Sb-doped m-ZrO₂ (P21/c), 12.5 cat% Sb, with 3.12% compensating O vacancies, stress-free, Zr₂₈Sb₄O₆₂ SQS supercell, one configuration / r2SCAN+rVV10 / average Bader charge per Sb atom 1.99 e / average Bader charge per Zr atom 2.68 e / average Bader charge per O atom -1.34 e
Sb-doped m-HfO₂ (P21/c), 18.8 cat% Sb, with 4.69% compensating O vacancies, stress-free, Hf₂₆Sb₆O₆₁ SQS supercell, one configuration / r2SCAN+rVV10 / average Bader charge per Sb atom 1.99 e / average Bader charge per Hf atom 2.72 e / average Bader charge per O atom -1.35 e
non-polar orthorhombic (Pbcn) Hf0.5Zr0.5O2 with Sb on 6.25% of the cation sites and compensating vacancies on 1.56% of the O sites, stress-free, one quasi-random Hf15Zr15Sb2O63 cell / r2SCAN+rVV10 / average Bader charge per Sb atom 2.05 e / average Bader charge per Hf atom 2.73 e / average Bader charge per Zr atom 2.69 e / average Bader charge per O atom -1.36 e